Calculated properties

HSE06-D3(BJ)//r2SCAN+rVV10 gives the reaction [C6H5N]H* + LaCp3 → [C6H5N]La(C5H5)2* + CpH (LaCp3 = tris(cyclopentadienyl)lanthanum) at a full inhibitor layer of aniline (bound by aniline + OH* → C6H6N* + H2O; 4.2 per nm²), less one molecule per cell, on amorphous HfO2 surface with an OH density of 6.7 nm⁻² (1.19 nm² periodic slab model) (remark: not checked against measurements; one patch of a glass that a learned potential made) a transition-state energy relative to the separated reactants of 0.91 eV, an energy barrier with respect to the adsorbed state of 2.06 eV, a ΔE_r for forming the adsorbed products from the non-interacting reactants of 0.68 eV and a ΔE, separated reactants → separated products of 0.34 eV.